CsIF6 (cesium hexafluoroiodate(V)) (space group R-3, no. 148), fluorine-site chlorine, 1 in 18 by SevenNet-0 (machine-learned potential) -> energy of substitution 0.54 eV
TiTaCo2Al4 (space group P4mm, no. 99) by HISS -> electronic DOS in a window of about ±0.4 eV centered on the Fermi energy 0.372 states/eV per atom
Ti2Co3Ga(10-10) surface (space group P-3m1, no. 164), 7.1 Å film by DFT (r2SCAN) (remark: doubtful) -> work function 4.10 eV
Ta2AgF12 (space group P-1, no. 2) by rVV10 -> electronic DOS in a window of about ±0.4 eV centered on the Fermi energy 0.231 states/eV per atom
Ca3LaTi4O12 (space group Pm), V substituting for Ti (site 2 of 2), 1 in 8 by WC (remark: doubtful: it includes the strain energy of another functional's geometry) -> energy of substitution 1.85 eV
Mg5BeS3Te3 (space group Cm, no. 8) by WC -> enthalpy of formation -1.03 eV atom⁻¹
MgSc2In (space group Pmmm, no. 47), neutral indium vacancy, 32-atom cell, from the pure elements by PET-MAD-S 1.6 (machine-learned potential) -> E_form 2.35 eV
TaMnFeSn (space group F-43m, no. 216) by DFT (r2SCAN) -> enthalpy of formation 0.07 eV atom⁻¹
BaAg3Sb2 (space group C2/m), (100) surface, 7.9 Å film by DFT (r2SCAN) -> avg. NN distance r_NN 2.871 Å, z_max − z_min of the slab's atomic positions 6.263 Å, smallest interatomic separation 2.721 Å
AuBO2 (space group C2/c, no. 15) by HSE06+D3 -> mean atomic volume 13.4 Å^3/atom
YCu6Ga6 (space group C2/m, no. 12), gallium-site silicon (site 3 of 3), 1 in 12 by hybrid DFT (HSE06) -> electronic DOS in a window of about ±0.4 eV centered on the Fermi energy 0.205 states/eV per atom
rock salt neptunium monosulfide(110) surface, 9.6 Å film by DFT (PBEsol) -> surface energy γ 1.57 J/m2
LiSrP (space group Pnma, no. 62) by mTASK -> calculated VBM–CBM gap 2.63 eV
Mg2OS (space group Pmmn, no. 59), neutral native sulfur interstitial, 32-atom cell by OFR2 -> calculated widest band gap in the vicinity of the Fermi level 3.129 eV, calculated gap between the highest occupied and lowest unoccupied levels 3.129 eV
Bi2Sb2Se3Te3 (space group P2/m, no. 10), sheet, 2 layers by HSE06+D3 -> avg. NN distance r_NN 2.898 Å, separation of the outermost nuclei along the surface normal 17.79 Å, average spacing between neighboring layers 10.17 Å
CaCuSb (space group P6_3/mmc, no. 194), neutral antimony vacancy, 24-atom cell by DFT (PBEsol) (remark: doubtful: the average over energy may be far from the value at the Fermi level itself, and can even change the other way) -> electronic DOS in a window of about ±0.4 eV centered on the Fermi energy 0.201 states/eV per atom